Formula  Symmetry  Theory  Energy of mixing ΔE_mix (reference states: MgZn5SSe5 and MgZn5STe5, both in space group Pm) [meV per atom]
MgZn5STe2Se3  Pm  HSE06  4.370